Calculated properties

* SiO2 on Si(001), Si dangling bond (backed by three Si, a model of the Pb1 centre) near the interface, 0.6 Å into the Si from interface 2, total charge 0, reaction: Si-H + NH3 → Si-NH2 + H2: DFT-r2SCAN (remark: one path at one site in one model; an end point may not be fully relaxed; the path dips below its start; not checked against measurements) energy difference between final and initial states, E_f − Ei -0.73 eV